Simulation summary

DFT-LDA predicts that YMnFeSi2 (F222) (at 3 GPa) has a total magnetic moment per atom of 0.45 Bohr magnetons per atom. DFT (PBEsol) predicts that CrPt$_{5}$ (Pm, No. 6) (+1.2% axial strain in the [010] direction) has a total magnetic moment per atom of 0.00 Bohr magnetons per atom.